First-principles data

CuGaSSe in No. 9, +2.4% biaxial strain in (100), no Poisson relaxation by RPBE (remark: doubtful: the gap is so narrow that the bands may be inverted) → hole mass (harmonic mean over directions) 0.502 m_e
Ca2HfZrO6 in I4/m by SevenNet-0 (machine-learned potential) (remark: without LO-TO splitting) → highest zone-center phonon frequency 807 cm⁻¹